Formula  Symmetry  Theory  Mean density of states in a window of roughly ±0.2 eV centred on EF [states/eV per atom]
Lu2CS  R-3m  DFT-LDA  0.074